Calculated properties

Compound; Case; Theory; Remark; Adsorbate-induced shift in the spin moment of the FM slab [μB per molecule]
clean Ni(111); ordered monolayer of the carboxylic acid C3H6O2 (R-COOH → RCOO* + ½ H2, R = ethyl), grafting density 3.85 molecules/nm², 1 per simulation cell; rev-vdW-DF2; "not checked against measurements; uncertain by about 0.2 μB"; 0.1
clean Co(0001); ordered monolayer of the thiol C12H10S (R-SH → RS* + ½ H2, R = biphenyl-4-yl), grafting density 4.76 molecules/nm², 2 per simulation cell; rev-vdW-DF2; "not checked against measurements; uncertain by about 0.2 μB"; -0.5